Experimentally, SiC (4H, P63mc) has a defect level above the valence band of 200 meV (for Al, shallow acceptor). Within HSE, Al on Si's site in 4H-SiC (space group P63mc) (in its lowest form at each charge) (remark: not checked against measurements) is found to have a (0/-) CTL above the VBM of 0.23 eV, a pressure coefficient of ε(0/-1) − EV of 1 meV/GPa and a pressure dependence of the (0/-1) level depth below EC, d(EC − ET)/dP of 1 meV/GPa.

Within r2SCAN with HSE06 band edges, interstitial Si in monoclinic HfO2 (space group P21/c) (remark: a lower state may be missing; the host's gap may be too narrow) is found to have a (2+/0) CTL above the VBM of 4.57 eV and a (2+/0) CTL below the CBM of 1.12 eV.